Calculated properties

Q: What does rev-vdW-DF2 give for trigonal GaSnSe2 [#156]?
A: The density is 5.29 g/cm³ and the states at Fermi level is 0.008 per eV per atom.

Task: estimate the optB86b-vdW result for CuBi [Pmma].
Answer: net magnetic moment 0.00 μB per atom

Task: estimate the r²SCAN result for cubic Ba2La2NiAs4 [#227].
Answer: volume 31.2 Å³ per atom

Q: What does r²SCAN give for triclinic BiSnCl5 [#2]?
A: The density is 4.34 g/cm³, the energy above competing phases is -5 meV/atom and the cohesive energy is 2.87 eV/atom.

Task: estimate the r²SCAN result for monoclinic HfZr4C4 [#8].
Answer: volume 14.4 Å³ per atom

Task: estimate the G0W0 from HSE06 result for Fe2VO4 [Imma] (start: HSE06).
Answer: band gap by G0W0 from HSE06 1.43 eV, least direct gap within one spin by G0W0 from HSE06 2.52 eV, splitting of the conduction edge between the spins by G0W0 from HSE06 0.98 eV and splitting of the valence edge between the spins by G0W0 from HSE06 1.09 eV

Task: estimate the r2SCAN+rVV10 result for the CuAu-ordered In0.5Ga0.5Sb(100) surface.
Answer: surface energy 0.60 J/m²

Task: estimate the r²SCAN result for Co3Rh5 [Amm2].
Answer: largest atomic moment 2.23 μB, magnetisation 1.06 T, size of the spin polarisation at Fermi level 19 % and lead of parallel spins over the best other order 72 meV per magnetic atom

Task: estimate the r2SCAN+U+rVV10 result for CuFeGaGeO6 [Cm].
Answer: volume 10.8 Å³ per atom

Task: estimate the r²SCAN result for tetragonal Ba4ScCrRu2O12 [#123].
Answer: net magnetic moment 0.15 μB per atom

Task: estimate the PBEsol result for the (211) surface of V6InSn [Pm-3].
Answer: work function 4.24 eV

Task: estimate the r²SCAN result for GaPO4 [P-43m].
Answer: density 4.64 g/cm³, energy above competing phases 257 meV/atom and cohesive energy 4.99 eV/atom
In experiments on GaPO4 (P3121), the density is 3570 kg/m³.

Task: estimate the r²SCAN result for rhombohedral HfW4C5 [#166].
Answer: formation energy -0.28 eV per atom

Task: estimate the r2SCAN+rVV10 result for hexagonal Co2Zn3Sb4 [#194].
Answer: computed band gap 0.00 eV

Q: What does r²SCAN give for orthorhombic Ca2ZnO3 [#36]?
A: The formation energy is -2.60 eV per atom.

Task: estimate the r2SCAN+rVV10 result for trigonal LaOsCl [#164].
Answer: formation energy -1.33 eV per atom

Task: estimate the r2SCAN+rVV10 result for monoclinic GeTaWS7 [#6].
Answer: formation energy -0.64 eV per atom

Task: estimate the r²SCAN result for orthorhombic LiGd2HI4 [#51].
Answer: shear modulus 18 GPa and Young's modulus 44 GPa

Task: estimate the r2SCAN+rVV10 result for monoclinic LaNbF7 [#14].
Answer: volume 13.5 Å³ per atom

Task: estimate the r²SCAN result for orthorhombic ordered TiGe0.5Si1.5 [#20].
Answer: formation energy -0.47 eV per atom

Q: What does r²SCAN give for the rhombohedral V8WGe(0001) surface [#166]?
A: The work function is 4.52 eV.

Q: What does r2SCAN+rVV10 give for cubic AgHg4SbTe3 [#215]?
A: The net magnetic moment is 0.00 μB per atom.

Task: estimate the r²SCAN result for monoclinic Eu2Y2Se5 [#15].
Answer: formation energy -2.25 eV per atom

Task: estimate the r²SCAN result for tetragonal FeGa2Sn [#129].
Answer: largest atomic moment 2.70 μB, magnetisation 0.42 T, size of the spin polarisation at Fermi level 10 % and lead of parallel spins over the best other order 8 meV per magnetic atom